Computed values

InGaAl3P5 (space group Imm2), -0.5% biaxial strain in the (001) plane / r²SCAN / E_strain 0.442 meV per atom / average in-plane stress (σ_xx + σ_yy)/2 (tensile > 0) -0.664 GPa
Ba2IrZnO6 (space group Fm-3m), -1% biaxial strain in the (001) plane / PET-OMat-S (machine-learned potential) (remark: not the ground state) / E_strain 1.426 meV per atom / average in-plane stress (σ_xx + σ_yy)/2 (tensile > 0) -1.682 GPa
AgBS2 (space group C2/c), -3% biaxial strain in the (001) plane, other dimensions held / r2SCAN+D3(BJ) (remark: doubtful: it relaxed to a cell whose proportions differ from the given one's by over 8%) / E_strain 14.80 meV per atom / average in-plane stress (σ_xx + σ_yy)/2 (tensile > 0) -4.553 GPa
In2Al4P3Sb3 (space group P3m1), -2% biaxial strain in the (11-20) plane / MACE-MPA-0 (machine-learned potential) / E_strain 7.314 meV per atom / average in-plane stress (σ_xx + σ_yy)/2 (tensile > 0) -2.227 GPa
HPbSeCl (space group C2/m), +3% biaxial strain in the (001) plane, other dimensions held / rVV10 / E_strain 5.757 meV per atom / average in-plane stress (σ_xx + σ_yy)/2 (tensile > 0) 1.109 GPa
AgBi3S6 (space group P-1), -0.8% uniaxial strain along [010] / optPBE-vdW / E_strain 0.312 meV per atom / uniaxial stress (tension positive) -0.494 GPa
Y2CN2O2 (space group P-3m1), +4.5% shear strain between [11-20] and [1-100] / r²SCAN / E_strain 4.335 meV per atom / τ_shear 2.207 GPa
Al3As2Sb (space group Imm2), +1.5% biaxial strain in the (010) plane / GGA-PBEsol / E_strain 4.477 meV per atom / average in-plane stress (σ_xx + σ_yy)/2 (tensile > 0) 1.932 GPa
In2Al5As4Bi3 (space group R3m), -0.8% uniaxial strain along [1-100] / HISS / E_strain 0.525 meV per atom / uniaxial stress (tension positive) -0.776 GPa
3C-SiC (space group F-43m), +1.5% biaxial strain in the (110) plane / r²SCAN / E_strain 8.311 meV per atom / average in-plane stress (σ_xx + σ_yy)/2 (tensile > 0) 8.382 GPa
Ag2ScInS4 (space group I-4), +2.4% shear strain between [001] and [100] / PET-MAD-S 1.6 (machine-learned potential) / E_strain 0.720 meV per atom / τ_shear 0.360 GPa
Zn5S2Se2Te (space group R3m), -1.5% biaxial strain in the (10-10) plane / LDA / E_strain 3.938 meV per atom / average in-plane stress (σ_xx + σ_yy)/2 (tensile > 0) -1.979 GPa
Ba2MgCdZn2Se6 (space group C2/m), +1.6% biaxial strain in the (010) plane, other dimensions held / r²SCAN / E_strain 3.149 meV per atom / average in-plane stress (σ_xx + σ_yy)/2 (tensile > 0) 1.163 GPa
1T-HfS2 (space group P-3m1), +1% uniaxial strain along [1-100] / rev-vdW-DF2 / E_strain 0.854 meV per atom / uniaxial stress (tension positive) 1.335 GPa
YNbO4 (space group I41/amd), +4.5% shear strain between [100] and [001] / PET-OMAD-S+D3(BJ) (machine-learned potential) / E_strain 2.722 meV per atom / τ_shear 1.337 GPa
ZrSe3 (space group P21/m), +3% biaxial strain in the (001) plane, other dimensions held / SCAN+rVV10 / E_strain 15.54 meV per atom / average in-plane stress (σ_xx + σ_yy)/2 (tensile > 0) 3.416 GPa